First-principles data

a-Si-N-H (36 at.% N and 13 at.% H, balance Si, 2.370 g/cm3)
functional: r2SCAN+rVV10
remark: a learned potential made the glass
tensile modulus: 135.159 GPa
mean coordination number: 3.560
average nearest-neighbor bond length: 1.927 Å
ΔE_form: -0.574 eV per atom
p: -1.972 GPa

amorphous B59N41 at 2.877 g/cm³
functional: r2SCAN+rVV10
remark: a learned potential made the glass
tensile modulus: 442.642 GPa
mean coordination number: 3.784
average nearest-neighbor bond length: 1.577 Å
ΔE_form: -0.659 eV per atom
p: 5.951 GPa

a-Si–N (74 at.% Si and 26 at.% N, 2.509 g/cm3)
functional: r2SCAN+rVV10
remark: a learned potential made the glass
tensile modulus: 142.464 GPa
mean coordination number: 3.723
average nearest-neighbor bond length: 2.113 Å
ΔE_form: -0.277 eV per atom
p: -1.269 GPa

amorphous Si41C31B14N14 at 2.341 g/cm³
functional: r2SCAN+rVV10
remark: a learned potential made the glass
tensile modulus: 184.627 GPa
average nearest-neighbor bond length: 1.864 Å
ΔE_form: -0.020 eV per atom
p: -8.246 GPa

a-Si-C-H (30 at.% C and 11 at.% H, balance Si, 2.535 g/cm3)
functional: r2SCAN+rVV10
remark: a learned potential made the glass
tensile modulus: 167.200 GPa
average nearest-neighbor bond length: 2.058 Å
ΔE_form: 0.195 eV per atom
p: -0.898 GPa

a-Si-H-N (28 at.% H and 26 at.% N, balance Si, 2.117 g/cm3)
functional: r2SCAN+rVV10
remark: a learned potential made the glass
tensile modulus: 87.946 GPa
average nearest-neighbor bond length: 1.965 Å
ΔE_form: -0.398 eV per atom
p: 0.020 GPa

a-Si–C (67 at.% Si and 33 at.% C, 2.352 g/cm3)
functional: r2SCAN+rVV10
remark: a learned potential made the glass
tensile modulus: 143.010 GPa
average nearest-neighbor bond length: 2.083 Å
ΔE_form: 0.289 eV per atom
p: -6.712 GPa

a-C-H (34 at.% H, balance C, 2.547 g/cm3)
functional: r2SCAN+rVV10
remark: a learned potential made the glass
tensile modulus: 413.509 GPa
mean coordination number: 3.661
average nearest-neighbor bond length: 1.497 Å
ΔE_form: 0.316 eV per atom
p: 22.742 GPa

a-Si–N (77 at.% Si and 23 at.% N, 2.402 g/cm3)
functional: r2SCAN+rVV10
remark: a learned potential made the glass
tensile modulus: 133.917 GPa
average nearest-neighbor bond length: 2.147 Å
ΔE_form: -0.199 eV per atom
p: -2.292 GPa

a-C-H-Si (30 at.% H and 12 at.% Si, balance C, 2.226 g/cm3)
functional: r2SCAN+rVV10
remark: a learned potential made the glass
tensile modulus: 168.001 GPa
mean coordination number: 3.512
average nearest-neighbor bond length: 1.647 Å
ΔE_form: 0.254 eV per atom
p: 6.722 GPa

a-Si–C–N (48 at.% Si, 12 at.% C and 40 at.% N, 2.466 g/cm3)
functional: r2SCAN+rVV10
remark: a learned potential made the glass
tensile modulus: 186.024 GPa
average nearest-neighbor bond length: 1.843 Å
ΔE_form: -0.582 eV per atom
p: -8.094 GPa

a-Si-N-H (22 at.% N and 15 at.% H, balance Si, 2.048 g/cm3)
functional: r2SCAN+rVV10
remark: a learned potential made the glass
tensile modulus: 89.575 GPa
mean coordination number: 3.680
average nearest-neighbor bond length: 2.120 Å
ΔE_form: -0.204 eV per atom
p: -3.303 GPa

a-Si–B–C (10 at.% Si, 52 at.% B and 38 at.% C, 2.845 g/cm3)
functional: r2SCAN+rVV10
remark: a learned potential made the glass
tensile modulus: 387.280 GPa
average nearest-neighbor bond length: 1.713 Å
ΔE_form: 0.306 eV per atom
p: 12.421 GPa

amorphous Si86C14 at 2.431 g/cm³
functional: r2SCAN+rVV10
remark: a learned potential made the glass
tensile modulus: 133.357 GPa
average nearest-neighbor bond length: 2.244 Å
ΔE_form: 0.278 eV per atom
p: -1.637 GPa

a-Si–C–N (12 at.% Si, 78 at.% C and 10 at.% N, 2.851 g/cm3)
functional: r2SCAN+rVV10
remark: a learned potential made the glass
tensile modulus: 372.826 GPa
mean coordination number: 3.407
average nearest-neighbor bond length: 1.570 Å
ΔE_form: 0.370 eV per atom
p: 7.630 GPa

amorphous C41Si30H20N9 at 2.098 g/cm³
functional: r2SCAN+rVV10
remark: a learned potential made the glass
tensile modulus: 129.147 GPa
average nearest-neighbor bond length: 1.816 Å
ΔE_form: 0.085 eV per atom
p: -2.619 GPa